First-principles data

With transition-state theory on RPBE with r2SCAN+rVV10's prefactor, we obtain for an isolated Bi adatom at a close-packed step edge of Cu(100) (remark: the same calculation in r2SCAN+rVV10 missed its lab check on barriers) a Γ_edge per path for hops along the step foot at 25 °C of 4.4e+08 s⁻¹, a Γ_edge per path for hops along the step foot at 100 °C of 2.2e+09 s⁻¹, a Γ_edge per path for hops along the step foot at 250 °C of 1.4e+10 s⁻¹ and a Γ_edge per path for hops along the step foot at 400 °C of 4e+10 s⁻¹. Calculations on the reaction Al(acac)* → Al* + acac* on Pt(111) (acac: acetylacetonate) with optB88-vdW//rev-vdW-DF2 (remark: this method puts whole depositions too far uphill) yield a reaction energy with each species adsorbed separately of 2.29 eV. With r2SCAN ΔSCF on r2SCAN+rVV10 geometries, we obtain for a Si atom (in a molecule with no bond to the surface; bonded to N and 3 C) of intact adsorbed SiMe3(NMe2) on hydroxylated α-Al2O3(0001) surface with 15.3 bridging OH groups per nm² (adsorbed at an areal density of 0.73/nm²) (remark: its lab check passed, but had no case like this) a Si 2p3/2 BE (vs. E_vac of the adsorbate-free surface, one-point calibration to experiment) of 105.27 eV. With r2SCAN molecular dynamics, we obtain for the recoil ejection of Ga(OH) from the surface of GaN(0001) with a 75:25 OH/H2O termination of the top Ga atoms (single trajectory, recoil energy 11.01 eV, whole Ga(OH) group kicked along the outward surface normal, 3 Ga–N bonds to the surface, group's Ga atom 2.34 Å below the topmost atom, 1.05 nm² cell, 0 K) a Ga(OH) height at 151.3 fs relative to its initial position of 3.51 Å and a Ga(OH) height at 193.3 fs relative to its initial position of 4.00 Å. Calculations on an extra gold atom in CH2-bridged organosilicate glass (SiCOH) with a CH2 bridge fraction of 0.25 (charge q = +1, E_F − E_VBM = E_g/2, mean of the per-cell minimum-energy sites) with r2SCAN+rVV10 on r2SCAN geometries (remark: not checked against measurements; the glass is a bond-switching model) yield a solution energy with bulk gold as the reference state of 3.40 eV and an E_sol vs. isolated Au atom of -0.42 eV. Calculations on W on Sr's site in Aurivillius-phase SrBi2Ta2O9 [Cmc21] with DD-RSH-CAM (remark: spin-orbit coupling matters here, and is left out; less sure for a partly filled d or f shell) yield a (+/0) thermodynamic transition level above the valence band edge of 4.26 eV and a (+/0) thermodynamic transition level below the conduction band edge of 0.17 eV. With LC-ωPBE-D3(BJ)/SMD//B3LYP-D4, we obtain for hydrolytic Sn–N bond cleavage with H3O⁺ in acidic aqueous solution (oxidised tin nitride surface modelled as a Sn(OH)3-NHSn(OH)3 cluster) (with 3 extra water molecules treated explicitly, 1 mol L⁻¹ etchant, via hydrolysis) (remark: this method missed its lab check; rough, as its top isn't a saddle; the metal has fewer neighbors than in many solids, so may react far more easily than its film; the metal may hold too few waters; ωB97M-V's barriers on metals are below measured ones; forms with a further bridge, which can be much lower, were left out) an overall free-energy barrier ΔG‡ (25 °C, largest climb from the reactants or any earlier minimum) of 66.7 kJ mol⁻¹ and a log10(k_Eyring/s⁻¹) per bond at 25 °C with 1 mol/L etchant of 1.1. With DD-r2SCAN, we obtain for a defect pair of a zinc-on-gallium antisite and a gallium-on-zinc antisite in indium gallium zinc oxide (InGaZnO4) [P2/m] (cation-ordered cell, M = 1 μB at charge +1, M = 0 μB at charge 0, metastable structure in charge state 0) (remark: such values missed their lab check) a spectral width of the emission at T = 0 K (e⁻ capture, initial q = +1) of 0.51 eV. Calculations on F on O's site next to In on Hf's site in monoclinic HfO2 [P21/c] (charge +1, spin 1/2, on the O site with 3 Hf at a mean 2.08 Å, about C1 symmetry, nucleus: In with 6 O at 2.09 to 2.31 Å and 1 F at 2.38 Å, part of the defect, 2.2 Å from the atom with the most spin) with DD-PBE0 on HSE06 geometries (remark: the isotropic part lacks core polarization) yield a ¹¹⁵In isotropic hyperfine constant of -81.9 MHz and an axial component of the ¹¹⁵In hyperfine tensor, (A∥ − a_iso)/2 of -1.51 MHz. Calculations on a defect pair of a magnesium substitutional on gallium and a carbon substitutional on oxygen in beta-gallia (charge +2, spin 1/2, on the O site with 3 Ga at a mean 1.91 Å and the Ga site with 6 O at a mean 2.00 Å, about C1 symmetry, nucleus: Mg with 5 O at 1.95 to 2.11 Å, part of the defect, 3.64 Å from the atom with the most spin) with PBEsol on HSE06 geometries yield an e²qQ/h for ²⁵Mg of 12.4 MHz and a ∫(ρ↑ − ρ↓) dV over the atom's Voronoi cell of 0.009 electrons. Calculations on a defect pair of a gallium substitutional on hafnium and a fluorine substitutional on oxygen in ordered Hf0.5Zr0.5O2 [Pc] (polar orthorhombic phase, Hf and Zr in alternate (001) planes, charge -1, spin 1/2, on the O site with 2 Hf and 1 Zr at a mean 2.11 Å, about C1 symmetry, nucleus: O with 2 Zr at 2.07 to 2.14 Å and 1 Hf at 2.10 Å, 2.77 Å from the atom with the most spin) with DD-PBE0 on HSE06 geometries (remark: this charge is never the stable one) yield an a_iso(¹⁷O) of -41.2 MHz, an anisotropic ¹⁷O hyperfine coupling constant b (A∥ = a + 2b) of -3.72 MHz, a quadrupolar coupling constant χ of oxygen-17 of 1.20 MHz and a ∫(ρ↑ − ρ↓) dV over the atom's Voronoi cell of 0.050 electrons. Calculations on F migration (outward) at TaSi2(10-12) (Si termination) (least strongly bound atom of the F adlayer (4.9 nm⁻², 5 per cell), from its lowest-energy site within 2.15 Å below the surface to its lowest-energy adsorption site, other adatoms remaining on the surface) with RPBE on rescaled rev-vdW-DF2 geometries (remark: not checked against measurements; a host atom moved far off its site) yield an effective barrier for the overall process, ZPE not included of 0.28 eV. With HSE06 on r2SCAN+rVV10 geometries, we obtain for HfO2:Se in the polar Pca21 orthorhombic phase, 3.12% anion-site substitution (no applied stress, Hf32O62Se2 supercell, polarization reversed uniformly by way of the tetragonal phase) (remark: the tetragonal structure is distorted) a calculated band gap E_g (at the transition state) of 3.18 eV. Calculations on O3 on PF3-precovered Ru(0001) (2.9 PF3/nm²) (slab area 1.02 × 10⁻¹⁴ cm² per cell) with RPBE//rev-vdW-DF2 (remark: the same calculation in rev-vdW-DF2 missed its lab check on clean surfaces; an adsorbed state may be short-lived; only a state on top of the layer, and a chemisorbed one may have been missed; it may split as it lands) yield an energy of adsorption (negative = exothermic) of -0.01 eV. Calculations on the reaction HfCl4 → HfCl3* + Cl* (dissociative adsorption) on clean (001) facet of monoclinic WO3 (slab model with a 1.08 nm² lateral cell) with rev-vdW-DF2//r2SCAN+rVV10 (remark: r2SCAN+rVV10 missed its lab check on barriers; the saddle may be that of another motion) yield an activation energy (largest minimum-to-saddle rise) of 0.52 eV, a saddle-point energy relative to the separated reactants of -0.70 eV, an E_rev‡, largest minimum-to-saddle rise of 0.10 eV and an effective energy barrier (largest climb from any state to any later state on the path) of 0.52 eV. Calculations on the reaction Pb(Me2amd)* + F* + H(Me2amd)(g) → Pb(Me2amd)2* + HF(g) (Me2amd = N,N'-dimethylacetamidinate) at a top Pb atom (originally bonded to 7 F) on β-PbF2 (111) facet (periodic surface cell, 1.35 nm² in area) with ωB97M-V//r2SCAN+rVV10 (remark: not checked against measurements; may include a rearrangement of the surface) yield a reaction energy ΔE for taking up the ligand of 0.72 eV.